## Cd3 In1 Li1 Mg1 O6 (C2/c)
DFT-r2SCAN results
magnetization M: 0.00 μ_B/atom

## TaRh (P4/mmm)
DFT-r2SCAN results
magnetization M: 0.00 μ_B/atom

## TiNi2Hg3 (Fd-3m)
DFT-r2SCAN results
magnetization M: 0.00 μ_B/atom

## RhSF (P42/mmc)
DFT-r2SCAN results
magnetization M: 0.00 μ_B/atom

## diopside (CaMgSi2O6) (C2/c)
r2SCAN+rVV10 results
magnetization M: 0.00 μ_B/atom

## B3 C3 Y1 (Cmme)
DFT-r2SCAN results
magnetization M: 0.00 μ_B/atom

## O6 Ra2 Te1 Zn1 (P63mc)
DFT-r2SCAN results
magnetization M: 0.00 μ_B/atom

## Nb5As6 (P63/mmc)
DFT-r2SCAN results
magnetization M: 0.00 μ_B/atom

## Ca1 P1 Rh2 (Cmcm)
DFT-r2SCAN results
magnetization M: 0.00 μ_B/atom

## Ca1 Ni1 Sr1 (Cmcm)
BEEF-vdW results
magnetization M: 0.00 μ_B/atom

## chalcopyrite copper aluminium disulphide
r2SCAN+rVV10 results
magnetization M: 0.00 μ_B/atom

## As3 Si5 V4 (P4mm)
DFT-r2SCAN results
magnetization M: 0.00 μ_B/atom

## silver pyrotungstate (Ag2W2O7) (Fd-3m)
DFT-r2SCAN results
magnetization M: 0.00 μ_B/atom

## C1 Te3 Zr5 (Pnma)
DFT-r2SCAN results
magnetization M: 0.00 μ_B/atom

## TiSnF8 (P21)
r2SCAN+U+rVV10 results
magnetization M: 0.00 μ_B/atom

## B1 Hf5 N3 (R3m)
DFT-r2SCAN results
magnetization M: 0.00 μ_B/atom

## Hg4 Ni1 Ti4 (I4/mmm)
DFT-r2SCAN results
magnetization M: 0.00 μ_B/atom

## KAgS (Cmcm)
r2SCAN+rVV10 results
magnetization M: 0.00 μ_B/atom

## Al1 Cs1 Si1 Te2 Zr2 (I-4m2)
r2SCAN+rVV10 results
magnetization M: 0.00 μ_B/atom

## Cu1 La4 Sb4 (I-42m)
DFT-r2SCAN results
magnetization M: 0.00 μ_B/atom

## N3 Ta1 W1 (R3m)
DFT-r2SCAN results
magnetization M: 0.00 μ_B/atom

## Ba1 Pt5 Y4 (Pnma)
DFT-r2SCAN results
magnetization M: 0.00 μ_B/atom

## Ag2 Ra1 S4 Sn1 (I222)
DFT-r2SCAN results
magnetization M: 0.00 μ_B/atom

## titanium monoboride (TiB) (Immm)
DFT-r2SCAN results
magnetization M: 0.00 μ_B/atom